First-principles data

Al4Co (space group R-3m) was studied in optPBE-vdW, where its atomic volume equals 15.0 Å3/atom. PtPd2MnO6 (space group Cmmm) was studied in DFT (PBEsol), where its E_f equals -0.75 eV atom⁻¹. CuY2Mg (space group P4/mmm) (on the lattice of MgY2Ag) was studied in HISS, where its calculated VBM–CBM gap equals 0.00 eV. Within DFT (PBEsol), AlBN2 (space group P3m1) (+4.5% shear strain between [11-20] and [1-100]) is found to have a strain energy per atom of 6.930 meV per atom and a shear stress component of 5.857 GPa. Within DFT (PBEsol), IrBaGe3 (space group I4mm) is found to have an atomic volume of 20.8 Å3/atom. Au2B2STe2Se (space group C2) was studied in revTPSS (remark: doubtful), where its m_h* (harmonic average over directions) equals 0.450 m0. Na2K4AsP (space group P-6m2) was studied in r2SCAN+rVV10, where its m_h* (harmonic average over directions) equals 0.903 m0. Within r2SCAN+D3(BJ), HfTi2S6 (space group P-31m) (-0.5% biaxial strain in the (0001) plane) is found to have a minimum optical phonon frequency ω_min at the Γ point (imaginary modes negative) of 72.57 cm^-1.